SevenNet-l3i5 (machine-learned potential) run on (010) ordered In0.4Ga0.4Al0.2As surface (Cm), t_film = 4.1 Å finished: surface energy γ = 0.43 J m-2
DFT-PBE run on CdZn2SSe2 (Cm), (010) surface, 4.1 Å film finished: electron affinity = 3.62 eV
DFT-PBEsol run on GdFe2Ge2 (I4/mmm), (100) surface, 8.0 Å film finished: magnetic moment = 1.95 Bohr magnetons per atom
HSEsol run on tantalum pentoxide (Pmmn), Hf_Ta center, dopant: Hf, 25% finished: calculated largest eigenvalue gap in the neighborhood of the Fermi level = 2.089 eV, calculated HOMO-LUMO gap = 0.000 eV, largest atomic spin magnetic moment = 0.345 Bohr magnetons; vs experimental value: undoped Ta2O5 (phase not stated): band gap = 4.0 eV